orthorhombic Ce2PbRu2 in Cmmm by r²SCAN → ρλ figure of merit along the worst transport axis 48.6 ×10⁻¹⁶ Ω m²
monoclinic Ag4F3O in C2/m by r²SCAN → Ag 4d PDOS at EF (states/eV/Ag atom) 0.33, O 2p PDOS at EF (states/eV/O atom) 0.90, F 2p PDOS at EF (states/eV/F atom) 0.093
orthorhombic ordered Ba0.8Sr0.2S in Immm by r2SCAN+rVV10 → average Bader volume per Ba atom 27.4 Å^3, average Bader volume per Sr atom 20.1 Å^3, average Bader volume per S atom 37.2 Å^3
orthorhombic Ag2AlSe4Sr in I222 by r2SCAN+rVV10 → average interband ε₂ between 800 and 2500 nm 5.8